When tetragonal Ag2ZnMg3 in P4/mmm is calculated with PET-MAD-S 1.6 (machine-learned potential), the elastic tensor component C44 is 56.47 GPa and the Poisson's ratio (Voigt–Reuss–Hill average) is 0.291.
We ran PET-OMAD-S (machine-learned potential) on YInAl2N4 in I-4 and found that its elastic tensor component C44 is 86.92 GPa, its Poisson's ratio (Voigt–Reuss–Hill average) is 0.335, its longitudinal wave speed c_L in a polycrystal is 6.802 km s⁻¹, its transverse sound velocity v_t of the polycrystalline aggregate is 3.390 km s⁻¹ and its elastic-constant Debye temperature T_D is 479.3 K.
We ran MACE-MPA-0+D3(BJ) (machine-learned potential) on tetragonal PtNaPO4 in I4/mcm and found that its elastic tensor component C44 is 17.46 GPa, its frequency of the highest optical mode at Γ in the computed cell is 970.1 cm-1, its Poisson's ratio (Voigt–Reuss–Hill average) is 0.286, its longitudinal wave speed c_L in a polycrystal is 3.701 km s⁻¹, its transverse sound velocity v_t of the polycrystalline aggregate is 2.025 km s⁻¹ and its elastic-constant Debye temperature T_D is 276.5 K.
We ran SevenNet-l3i5 (machine-learned potential) on tetragonal Zn2SnGeBi4 in I-4 and found that its elastic tensor component C44 is 3.38 GPa, its Poisson's ratio (Voigt–Reuss–Hill average) is 0.447, its longitudinal wave speed c_L in a polycrystal is 2.433 km s⁻¹, its transverse sound velocity v_t of the polycrystalline aggregate is 0.754 km s⁻¹ and its elastic-constant Debye temperature T_D is 78.46 K.
When trigonal MgKSbCl6 in P312 is calculated with PET-MAD-S 1.6 (machine-learned potential), the elastic tensor component C44 is 8.16 GPa, the Poisson's ratio (Voigt–Reuss–Hill average) is 0.331, the longitudinal wave speed c_L in a polycrystal is 3.240 km s⁻¹, the transverse sound velocity v_t of the polycrystalline aggregate is 1.630 km s⁻¹ and the elastic-constant Debye temperature T_D is 175.7 K.
We ran PET-OMat-S (machine-learned potential) on rhombohedral AlFe2La in R-3m and found that its elastic tensor component C44 is 21.28 GPa, its Poisson's ratio (Voigt–Reuss–Hill average) is 0.314, its longitudinal wave speed c_L in a polycrystal is 4.458 km s⁻¹, its transverse sound velocity v_t of the polycrystalline aggregate is 2.321 km s⁻¹ and its elastic-constant Debye temperature T_D is 287.4 K.
When cubic SnAuNi2 in Fm-3m is calculated with GAM, the elastic tensor component C44 is 102.4 GPa and the Poisson's ratio (Voigt–Reuss–Hill average) is 0.330.
We ran PET-OMat-S (machine-learned potential) on trigonal TaHfN in P3m1 and found that its elastic tensor component C44 is 105.5 GPa, its Poisson's ratio (Voigt–Reuss–Hill average) is 0.280, its longitudinal wave speed c_L in a polycrystal is 4.982 km s⁻¹, its transverse sound velocity v_t of the polycrystalline aggregate is 2.753 km s⁻¹ and its elastic-constant Debye temperature T_D is 375.0 K.
When Ti2WCu in P4/mmm is calculated with PET-OMat-S (machine-learned potential), the elastic tensor component C44 is 44.45 GPa, the Poisson's ratio (Voigt–Reuss–Hill average) is 0.358, the longitudinal wave speed c_L in a polycrystal is 4.684 km s⁻¹, the transverse sound velocity v_t of the polycrystalline aggregate is 2.202 km s⁻¹ and the elastic-constant Debye temperature T_D is 296.4 K.
We ran PET-MAD-S 1.6 (machine-learned potential) on tetragonal Ga6RhSr in P4/mmm and found that its elastic tensor component C44 is 31.97 GPa, its Poisson's ratio (Voigt–Reuss–Hill average) is 0.302, its longitudinal wave speed c_L in a polycrystal is 4.182 km s⁻¹, its transverse sound velocity v_t of the polycrystalline aggregate is 2.225 km s⁻¹ and its elastic-constant Debye temperature T_D is 277.6 K.
When rhombohedral Ba2PI in R3m is calculated with PET-OMAD-S (machine-learned potential), the elastic tensor component C44 is 11.63 GPa, the Poisson's ratio (Voigt–Reuss–Hill average) is 0.290, the longitudinal wave speed c_L in a polycrystal is 2.937 km s⁻¹, the transverse sound velocity v_t of the polycrystalline aggregate is 1.598 km s⁻¹ and the elastic-constant Debye temperature T_D is 156.5 K.
When trigonal MoSrF6 in P312 is calculated with AM05, the elastic tensor component C44 is 16.38 GPa, the maximum spin magnetic moment on a single atom is 1.633 Bohr magnetons, the Poisson's ratio (Voigt–Reuss–Hill average) is 0.392, the longitudinal wave speed c_L in a polycrystal is 3.258 km s⁻¹, the transverse sound velocity v_t of the polycrystalline aggregate is 1.374 km s⁻¹ and the elastic-constant Debye temperature T_D is 182.0 K.